{"formula": "Zr3Mo3C2N4", "sg": "P-3m1, no. 164", "xc": "DFT-PBE", "DOS near EF (about ±0.4 eV) [states/eV per atom]": 0.483}
{"formula": "CuLaNb2O7", "sg": "I-4m2", "xc": "DFT-PBEsol", "remark": "doubtful", "DOS near EF (about ±0.4 eV) [states/eV per atom]": 0.178}
{"formula": "Ti3NbO8 (titanium niobium oxide)", "sg": "P2/m, no. 10", "xc": "PW91", "remark": "doubtful", "DOS near EF (about ±0.4 eV) [states/eV per atom]": 0.339}
{"formula": "beta-MoTe2", "case": "+1% uniaxial strain along [010], other dimensions held", "xc": "r2SCAN+D3(BJ)", "DOS near EF (about ±0.4 eV) [states/eV per atom]": 0.303, "strain energy [meV/atom]": 0.815, "uniaxial stress (+ tensile, − compressive) [GPa]": 1.196}